| formula | symmetry | case | theory | remark | result |
|---|---|---|---|---|---|
| Li₁₆In₂S₇ | No. 139 | wavelength: 633, thickness: 10 | r²SCAN | - | minimum ħω_p over polarizations 0.00 eV; second-largest principal plasma energy ħω_p as a fraction of the largest 1; width of the transparency window above the lowest plasmon 0.00 eV; reflectivity at 633 nm 37 %; plasmonic figure of merit −ε′/ε″ at 633 nm 0.00; L* value 56 |
| Cs₂TiO₂Te | No. 36 | temperature: 300 | Boltzmann equation in PET-MAD, on a structure that the potential relaxed and DFT didn't | - | MLIP-BTE fraction of phonon thermal conductivity arising from intermode tunneling at 300 K 29 %; fraction of the scattering of heat-carrying phonons arising from four-phonon (4ph) processes at 300 K in a Boltzmann transport calculation with a machine learning interatomic potential (MLIP) 29 %; MLIP-BTE mean free path Λ_50 at 50% thermal conductivity accumulation at 300 K 2.5 nm |
| Sc₃SbO₇ | No. 148 | - | r²SCAN | - | volume 11.4 A^3/atom |
| KNO | No. 15 | - | r²SCAN | - | magnetic moment 0.00 μ_B/atom |
| Hf₂PbH₂ | No. 164 | - | rev-vdW-DF2 | - | volume 14.6 A^3/atom |
| CuAuSe₄ | No. 11 | - | r²SCAN | - | enthalpy of formation -0.12 eV/atom |
| TiIrSn₄ | No. 125 | wavelength: 633, thickness: 10 | GGA-PBEsol | - | spectrally averaged (400–700 nm) volume-normalised absorption of a small nanosphere in water 8.6 μm² per μm³; spectrally averaged (700–1350 nm) volume-normalised absorption of a small nanosphere in water 5.2 μm² per μm³; avg. imaginary dielectric constant from band-to-band transitions (800–2500 nm) 38.5 |
| RbBaLuF₆ | No. 149 | - | r²SCAN | - | enthalpy of formation -3.92 eV/atom |
| SiN | Pbca | - | HSE | - | volume 11.8 A^3/atom |
| CsTlSe | No. 156 | - | HSE | - | computed direct band gap 2.18 eV |
| KAgSe | P4/nmm | - | r2SCAN+rVV10 | or more | hole effective mass in the heaviest direction 50 m0 |
| NaLiZrF₆ | No. 162 | element: Li | a learned potential, harmonic, on a structure that the potential relaxed and DFT didn't | - | wavenumber of the lowest-lying q = 0 optical phonon computed with an ML potential (negative for an unstable mode) 94 1/cm; highest Γ-point phonon frequency without LO-TO splitting (machine-learning potential) 630 1/cm; lowest cell-doubling zone-boundary phonon frequency (MLIP, imaginary modes shown as negative) 58 1/cm; largest imaginary phonon frequency from a machine-learning potential (given as negative, 0 if none) 0 1/cm; highest phonon wavenumber calculated with a machine-learning force field 640 1/cm; mean phonon frequency ⟨ω⟩ (MLIP) 279 1/cm |
| LiMgPt | No. 216 | - | r²SCAN | - | photon-energy span of the hyperbolic band 0.00 eV; chroma in the L*a*b* color space 11; L* value 81; a* (+ red, − green) -10; b* (yellowness/blueness) 4; minimum ħω_p over polarizations 5.58 eV |
| LaBi₂TaO₇ | No. 74 | - | r²SCAN | - | magnetic moment 0.00 μ_B/atom |
| NbCrGe | No. 189 | - | GGA-PBE | - | magnetic moment 0.00 μ_B/atom |
| Si₃Cl₄F₄ | No. 9 | - | r2SCAN+rVV10 | - | computed Kane parameter E_p for the transition across the lowest direct bandgap 1.99 eV |